Calculated properties

RaCd2As2 (space group P-3m1) was studied in GGA-PBEsol (remark: without LO-TO splitting), where its highest-frequency Γ mode without LO–TO splitting equals 163 cm-1. Within HSE, the (010) face of Co2V2O7 (cobalt pyrovanadate) (space group No. 12) (8.5 Å thick) is found to have a mean nearest-neighbour distance of 1.744 Å, a z_max − z_min of the slab's atomic positions of 7.267 Å and a minimum distance between any two atoms of 1.672 Å. WMn2Ga (space group No. 225) was studied in GGA-PBEsol, where its cell volume per atom equals 12.4 Å^3/atom. a Ca3Ag2F8(100) slab (space group No. 10) (13.3 Å thick) was studied in HSE (remark: doubtful: the cell may not be fully relaxed), where its surface energy σ equals 0.25 J/m2.